1. Tl2HfSe3 [P21/m]: HSE06 (remark: doubtful) electron effective mass m* 0.45 m₀
2. (010)-oriented OII-HfO2 surface, 9.9 Å thick film: PBEsol specific surface energy 1.4 J/m²
3. trigonal ZrSn3S7Te [No. 156], neutral Te antisite on the Sn site (Te_{Sn}) (site 3 of 3), 36-atom supercell, elemental reference states: r²SCAN+D3(BJ) defect formation energy 1.9 eV
4. orthorhombic ScMnAlS4 [No. 74], neutral Sc antisite on the Mn site (Sc_{Mn}), 28-atom supercell, elemental reference states: PBEsol defect formation energy -3.5 eV